Relaxed structures from a DFT study of these cases:
- H2O adsorbed on a full inhibitor layer of acetylacetone (enol) (bound by Hacac → C5H7O2* + ½ H2; 2.7 per nm²) on bare Co(0001)
- the reaction C5H7O2* + H2O → Hacac + OH* at a full inhibitor layer of acetylacetone (enol) (bound by Hacac → C5H7O2* + ½ H2; 2.7 per nm²) on bare Co(0001)

They can include metastable forms and reference structures, such as a clean host or a free molecule. Learned potentials proposed many of the starting structures, and made any amorphous part.

A slab (C20Co112H30O9, net moment 200.4 μB), relaxed in r2SCAN+rVV10 with the first 56 atoms held:
171
Lattice="13.0347 0 0 -6.5174 11.2884 0 0 0 25" pbc="T T F"
Co 3.724 0.537 6
Co 10.242 0.537 6
Co -0.466 1.344 6
Co 6.052 1.344 6
Co 1.862 2.15 6
Co 8.38 2.15 6
Co 4.19 2.957 6
Co 10.707 2.957 6
Co 0 3.763 6
Co 6.517 3.763 6
Co 2.328 4.569 6
Co 8.845 4.569 6
Co -1.862 5.375 6
Co 4.655 5.375 6
Co 0.465 6.182 6
Co 6.983 6.182 6
Co -3.724 6.988 6
Co 2.793 6.988 6
Co -1.397 7.794 6
Co 5.121 7.794 6
Co 0.931 8.601 6
Co 7.448 8.601 6
Co -3.259 9.407 6
Co 3.259 9.407 6
Co -0.931 10.213 6
Co 5.586 10.213 6
Co -5.121 11.02 6
Co 1.397 11.02 6
Co 5.121 0.269 8.001
Co 11.638 0.269 8.001
Co 0.931 1.075 8.001
Co 7.448 1.075 8.001
Co 3.259 1.881 8.001
Co 9.776 1.881 8.001
Co -0.931 2.688 8.001
Co 5.586 2.688 8.001
Co 1.397 3.494 8.001
Co 7.914 3.494 8.001
Co 3.724 4.3 8.001
Co 10.242 4.3 8.001
Co -0.465 5.107 8.001
Co 6.052 5.107 8.001
Co 1.862 5.913 8.001
Co 8.38 5.913 8.001
Co -2.328 6.719 8.001
Co 4.19 6.719 8.001
Co 0 7.526 8.001
Co 6.517 7.526 8.001
Co -4.19 8.332 8.001
Co 2.328 8.332 8.001
Co -1.862 9.138 8.001
Co 4.655 9.138 8.001
Co 0.466 9.945 8.001
Co 6.983 9.945 8.001
Co -3.724 10.751 8.001
Co 2.793 10.751 8.001
Co -0.464 1.343 10.012
Co 1.897 2.144 10.04
Co 0.008 3.779 10.012
Co 2.344 4.579 10.036
Co -1.845 5.366 10.041
Co 4.649 5.383 10.04
Co -3.721 6.984 10.013
Co -1.359 7.788 10.041
Co -3.251 9.418 10.011
Co -0.916 10.225 10.042
Co -5.106 11.011 10.038
Co 1.391 11.023 10.038
Co 3.758 0.548 10.115
Co 10.25 0.565 10.055
Co 6.058 1.355 10.072
Co 8.39 2.164 10.097
Co 4.201 2.944 10.095
Co 10.691 2.962 10.056
Co 6.53 3.742 10.078
Co 8.861 4.562 10.113
Co 0.501 6.192 10.119
Co 6.994 6.208 10.057
Co 2.801 7.003 10.072
Co 5.13 7.81 10.098
Co 0.945 8.591 10.096
Co 7.431 8.606 10.064
Co 3.274 9.388 10.083
Co 5.602 10.206 10.113
Co 0.887 1.089 11.895
Co -0.903 2.705 11.914
Co 1.37 3.502 11.893
Co 6.05 5.106 11.903
Co -2.367 6.73 11.898
Co -4.162 8.338 11.917
Co -1.885 9.14 11.898
Co 2.792 10.752 11.905
Co 11.61 0.305 12.008
Co 7.482 1.037 12.006
Co 3.74 4.302 11.993
Co -0.467 5.111 12.018
Co 8.355 5.944 12.017
Co 4.228 6.685 12.013
Co 0.483 9.946 11.995
Co -3.73 10.736 12
Co 5.216 0.209 12.075
Co 3.131 1.855 12.141
Co 9.838 1.905 12.082
Co 5.604 2.654 12.09
Co 7.85 3.543 12.147
Co 10.338 4.343 12.066
Co 1.962 5.848 12.063
Co -0.117 7.5 12.147
Co 6.579 7.543 12.082
Co 2.353 8.298 12.093
Co 7.081 9.988 12.07
Co 4.603 9.193 12.16
O 8.323 2.131 13.588
O 3.955 3.022 13.56
O 5.132 7.8 13.602
O 0.728 8.663 13.567
O 3.252 0.396 13.66
O 8.398 4.846 13.667
O -0.025 6.071 13.71
O 5.13 10.528 13.673
C 4.535 0.135 13.987
C 5.478 1.227 14.03
C 10.296 3.406 14.034
C 9.703 4.715 13.986
C 1.279 5.77 13.953
C 2.244 6.854 13.987
C 6.433 10.437 14.009
C 9.568 2.165 14.089
C 5.13 2.625 14.079
C 6.374 7.884 14.102
C 1.896 8.25 14.091
C 7.057 9.154 14.075
H 6.421 0.995 14.514
H 0.147 1.235 14.461
H -1.759 3.368 14.503
H 0.94 3.726 14.522
H 3.182 6.608 14.476
H -2.975 6.774 14.515
H -4.995 9.146 14.538
H -2.272 9.354 14.482
H 9.774 0.159 14.798
H 6.658 5.88 14.816
C 0.436 0.262 14.873
C 1.483 4.605 14.882
C -2.793 5.768 14.91
C -1.775 10.242 14.888
H 1.519 0.228 14.962
H 2.535 4.343 14.975
H 5.355 4.522 14.972
H -0.723 10.007 15.029
C 9.902 1.175 15.15
C 5.699 3.503 15.142
H 6.788 3.479 15.148
H -1.725 5.632 15.055
H 2.043 10.08 15.122
C 6.749 6.903 15.161
C 2.453 9.076 15.198
H 3.542 9.115 15.167
H -0.349 7.272 15.321
H 10.933 1.289 15.476
H 7.779 7.056 15.478
H -0.012 0.164 15.87
H 1.089 4.879 15.869
H 9.726 5.678 15.875
H -2.222 10.458 15.868
H 9.24 1.348 16.008
H 6.091 7.058 16.025
H 5.331 3.175 16.122
O -0.24 7.564 16.24
H 2.127 8.647 16.151
H -0.945 7.116 16.713

A slab (C20Co112H30O9, net moment 200.5 μB), relaxed in r2SCAN+rVV10 with the first 56 atoms held:
171
Lattice="13.0347 0 0 -6.5174 11.2884 0 0 0 25" pbc="T T F"
Co 3.724 0.537 6
Co 10.242 0.537 6
Co -0.466 1.344 6
Co 6.052 1.344 6
Co 1.862 2.15 6
Co 8.38 2.15 6
Co 4.19 2.957 6
Co 10.707 2.957 6
Co 0 3.763 6
Co 6.517 3.763 6
Co 2.328 4.569 6
Co 8.845 4.569 6
Co -1.862 5.375 6
Co 4.655 5.375 6
Co 0.465 6.182 6
Co 6.983 6.182 6
Co -3.724 6.988 6
Co 2.793 6.988 6
Co -1.397 7.794 6
Co 5.121 7.794 6
Co 0.931 8.601 6
Co 7.448 8.601 6
Co -3.259 9.407 6
Co 3.259 9.407 6
Co -0.931 10.213 6
Co 5.586 10.213 6
Co -5.121 11.02 6
Co 1.397 11.02 6
Co 5.121 0.269 8.001
Co 11.638 0.269 8.001
Co 0.931 1.075 8.001
Co 7.448 1.075 8.001
Co 3.259 1.881 8.001
Co 9.776 1.881 8.001
Co -0.931 2.688 8.001
Co 5.586 2.688 8.001
Co 1.397 3.494 8.001
Co 7.914 3.494 8.001
Co 3.724 4.3 8.001
Co 10.242 4.3 8.001
Co -0.465 5.107 8.001
Co 6.052 5.107 8.001
Co 1.862 5.913 8.001
Co 8.38 5.913 8.001
Co -2.328 6.719 8.001
Co 4.19 6.719 8.001
Co 0 7.526 8.001
Co 6.517 7.526 8.001
Co -4.19 8.332 8.001
Co 2.328 8.332 8.001
Co -1.862 9.138 8.001
Co 4.655 9.138 8.001
Co 0.466 9.945 8.001
Co 6.983 9.945 8.001
Co -3.724 10.751 8.001
Co 2.793 10.751 8.001
Co 10.255 0.559 10.04
Co -0.468 1.347 10.012
Co 1.896 2.146 10.033
Co -0.002 3.779 10.01
Co 2.344 4.576 10.036
Co 4.657 5.38 10.036
Co 6.999 6.206 10.049
Co -3.706 6.985 10.04
Co -3.254 9.431 9.994
Co -0.904 10.236 10.029
Co -5.105 11.012 10.045
Co 1.397 11.021 10.041
Co 3.761 0.552 10.127
Co 6.064 1.355 10.07
Co 8.4 2.16 10.105
Co 4.206 2.945 10.092
Co 10.69 2.981 10.06
Co 6.531 3.739 10.069
Co 8.852 4.563 10.108
Co -1.866 5.381 10.097
Co 0.502 6.182 10.113
Co 2.798 6.992 10.08
Co -1.366 7.776 10.052
Co 5.127 7.808 10.087
Co 0.947 8.593 10.074
Co 7.429 8.61 10.058
Co 3.279 9.384 10.08
Co 5.605 10.203 10.115
Co 0.879 1.093 11.888
Co -0.92 2.697 11.928
Co 1.351 3.507 11.883
Co 6.063 5.097 11.901
Co -4.171 8.378 11.894
Co -1.866 9.191 11.85
Co 2.795 10.744 11.9
Co 11.621 0.272 12.001
Co 7.461 1.036 12.009
Co 3.736 4.314 11.987
Co -0.478 5.119 12.023
Co 8.377 5.957 11.995
Co 4.24 6.68 12.003
Co -2.362 6.802 12.012
Co 0.489 9.945 12
Co -3.721 10.767 12.024
Co 5.211 0.218 12.1
Co 9.844 1.835 12.073
Co 3.112 1.883 12.138
Co 5.598 2.662 12.083
Co 7.85 3.52 12.135
Co 10.308 4.336 12.123
Co 1.957 5.836 12.078
Co -0.062 7.517 12.097
Co 6.588 7.529 12.058
Co 2.362 8.285 12.066
Co 7.08 9.987 12.084
Co 4.614 9.174 12.167
O 8.141 2.116 13.603
O 3.878 3.099 13.57
O 8.706 4.7 13.63
O 5.205 7.757 13.609
O 0.802 8.644 13.585
O 3.161 0.491 13.689
O -0.077 6.051 13.73
O 5.091 10.52 13.696
C 10.37 2.969 13.813
C 4.45 0.236 13.995
C 5.414 1.316 13.998
C 9.396 1.891 14.02
C 1.215 5.71 13.984
C 2.211 6.746 14.043
C 5.073 2.714 14.055
C 9.893 4.327 14.111
C 6.463 7.891 14.064
H -2.031 8.239 14.137
C 1.966 8.163 14.07
C 7.06 9.206 14.11
C 6.386 10.453 14.055
O -2.272 7.305 14.199
H 11.317 2.762 14.316
H -1.405 6.851 14.334
H 6.345 1.078 14.497
H 0.074 1.264 14.454
H 0.793 3.665 14.495
H 3.149 6.455 14.504
H -4.992 9.234 14.569
H 6.808 5.868 14.694
H 2.861 9.993 14.674
C 0.355 0.306 14.902
C 1.374 4.511 14.878
H 5.34 4.619 14.931
H -2.671 9.711 14.935
H 1.434 0.287 15.028
H 2.414 4.202 14.96
C 6.966 6.881 15.044
H -0.894 9.974 14.958
C -1.874 10.45 15.033
C 5.644 3.591 15.12
C 2.677 9.004 15.073
H 6.732 3.526 15.154
H 8.036 7.017 15.203
H 8.687 0.367 15.321
H 10.463 0.51 15.28
C 9.523 1.059 15.255
H 3.636 8.564 15.338
C -2.703 4.884 15.43
H -1.614 4.915 15.497
H -3.109 5.872 15.609
H -0.127 0.234 15.886
H 0.994 4.763 15.877
H 6.447 7.019 16.003
H 2.056 9.09 15.975
H -1.969 10.887 16.035
H 9.479 1.723 16.127
H 5.243 3.289 16.096
H 9.971 4.205 16.212

A slab (C20Co112H28O8, net moment 200.4 μB), relaxed in r2SCAN+rVV10 with the first 56 atoms held:
168
Lattice="13.0347 0 0 -6.5174 11.2884 0 0 0 25" pbc="T T F"
Co 3.724 0.537 6
Co 10.242 0.537 6
Co -0.466 1.344 6
Co 6.052 1.344 6
Co 1.862 2.15 6
Co 8.38 2.15 6
Co 4.19 2.957 6
Co 10.707 2.957 6
Co 0 3.763 6
Co 6.517 3.763 6
Co 2.328 4.569 6
Co 8.845 4.569 6
Co -1.862 5.375 6
Co 4.655 5.375 6
Co 0.465 6.182 6
Co 6.983 6.182 6
Co -3.724 6.988 6
Co 2.793 6.988 6
Co -1.397 7.794 6
Co 5.121 7.794 6
Co 0.931 8.601 6
Co 7.448 8.601 6
Co -3.259 9.407 6
Co 3.259 9.407 6
Co -0.931 10.213 6
Co 5.586 10.213 6
Co -5.121 11.02 6
Co 1.397 11.02 6
Co 5.121 0.269 8.001
Co 11.638 0.269 8.001
Co 0.931 1.075 8.001
Co 7.448 1.075 8.001
Co 3.259 1.881 8.001
Co 9.776 1.881 8.001
Co -0.931 2.688 8.001
Co 5.586 2.688 8.001
Co 1.397 3.494 8.001
Co 7.914 3.494 8.001
Co 3.724 4.3 8.001
Co 10.242 4.3 8.001
Co -0.465 5.107 8.001
Co 6.052 5.107 8.001
Co 1.862 5.913 8.001
Co 8.38 5.913 8.001
Co -2.328 6.719 8.001
Co 4.19 6.719 8.001
Co 0 7.526 8.001
Co 6.517 7.526 8.001
Co -4.19 8.332 8.001
Co 2.328 8.332 8.001
Co -1.862 9.138 8.001
Co 4.655 9.138 8.001
Co 0.466 9.945 8.001
Co 6.983 9.945 8.001
Co -3.724 10.751 8.001
Co 2.793 10.751 8.001
Co -0.463 1.341 10.011
Co 1.899 2.143 10.039
Co 0.008 3.776 10.01
Co 2.344 4.581 10.04
Co -1.847 5.366 10.038
Co 4.65 5.379 10.04
Co -3.722 6.985 10.011
Co -1.36 7.787 10.039
Co -3.251 9.42 10.01
Co -0.914 10.225 10.04
Co -5.105 11.01 10.038
Co 1.391 11.024 10.04
Co 3.76 0.547 10.116
Co 10.25 0.565 10.055
Co 6.059 1.356 10.072
Co 8.389 2.164 10.098
Co 4.202 2.945 10.098
Co 10.689 2.961 10.062
Co 6.532 3.742 10.081
Co 8.861 4.562 10.112
Co 0.501 6.192 10.116
Co 6.992 6.208 10.055
Co 2.8 7 10.071
Co 5.13 7.808 10.096
Co 0.944 8.589 10.099
Co 7.43 8.605 10.064
Co 3.274 9.387 10.081
Co 5.603 10.206 10.112
Co 0.889 1.086 11.895
Co -0.905 2.697 11.913
Co 1.373 3.497 11.893
Co 6.05 5.106 11.904
Co -2.37 6.73 11.896
Co -4.163 8.341 11.914
Co -1.886 9.141 11.893
Co 2.791 10.749 11.904
Co 11.609 0.303 12.007
Co 7.487 1.041 12.01
Co 3.739 4.304 11.997
Co -0.468 5.094 12.004
Co 8.35 5.947 12.009
Co 4.229 6.686 12.009
Co 0.48 9.947 11.999
Co -3.727 10.739 12.005
Co 5.22 0.21 12.073
Co 3.134 1.855 12.143
Co 9.837 1.902 12.086
Co 5.611 2.655 12.091
Co 10.339 4.345 12.068
Co 1.962 5.855 12.072
Co -0.125 7.499 12.144
Co 6.577 7.545 12.083
Co 2.353 8.3 12.092
Co 7.081 9.989 12.07
Co 7.86 3.549 12.157
Co 4.604 9.195 12.156
O 8.377 2.156 13.602
O 3.953 3.025 13.565
O 5.125 7.805 13.601
O 0.689 8.671 13.568
O 3.257 0.399 13.668
O 8.386 4.882 13.674
O 0.004 6.042 13.666
O 5.122 10.529 13.675
C 4.545 0.139 13.98
C 5.488 1.235 14.018
C 9.693 4.787 13.997
C 1.292 5.786 13.98
C 2.232 6.885 14.018
C 6.428 10.44 14.003
C 9.616 2.235 14.109
C 5.135 2.632 14.075
C 10.31 3.498 14.067
C 6.366 7.888 14.105
C 1.874 8.281 14.074
C 7.052 9.156 14.073
H 6.433 1.006 14.501
H 0.141 1.238 14.457
H -1.742 3.485 14.531
H 1.007 3.72 14.497
H 3.178 6.66 14.5
H -3.098 6.87 14.461
H -5.001 9.148 14.538
H -2.264 9.363 14.498
H 9.94 0.239 14.832
H 6.642 5.889 14.832
C 0.432 0.265 14.867
C 1.504 4.612 14.893
C -2.814 5.893 14.867
C -1.763 10.253 14.894
H 1.516 0.233 14.953
H 2.561 4.386 15.019
H 5.358 4.526 14.971
H -1.731 5.853 14.954
H -0.707 10.023 15.019
H 2.105 10.179 14.96
C 5.701 3.508 15.14
H 6.791 3.485 15.148
C 2.44 9.159 15.137
C 9.974 1.263 15.183
C 6.731 6.913 15.173
H 3.529 9.128 15.151
H 7.757 7.067 15.501
H 10.979 1.452 15.554
H -0.014 0.166 15.865
H 1.064 4.842 15.872
H -3.262 5.793 15.864
H -2.203 10.485 15.873
H 9.266 1.389 16.012
H 6.063 7.073 16.029
H 5.332 3.178 16.12
H 2.062 8.838 16.116
